Calculated properties

Q: What does r2SCAN meta-GGA give for HfRh6Ge3P [P-6m2]?
A: The quadrupole coupling size (Ge) is 44.5 MHz, the highest NQR line (Ge) is 7.13 MHz, the field gradient Vzz (P) is -0.16 ×10²¹ V/m² and the field gradient's asymmetry (P) is 0.00.

Task: estimate the r2SCAN meta-GGA result for Sc3CuS [Cmcm].
Answer: quadrupole coupling size (S) 0.802 MHz and highest NQR line (S) 0.401 MHz

Task: estimate the r2SCAN meta-GGA result for rhombohedral SrNbF6 [R-3m].
Answer: quadrupole coupling size (Nb) 106 MHz, highest NQR line (Nb) 17.6 MHz, field gradient Vzz (F) 5.80 ×10²¹ V/m² and field gradient's asymmetry (F) 0.47

Task: estimate the r2SCAN meta-GGA result for hexagonal lutetium scandium oxide (LuScO3) [P63/mmc].
Answer: quadrupole coupling size (Sc) 24.5 MHz and highest NQR line (Sc) 5.26 MHz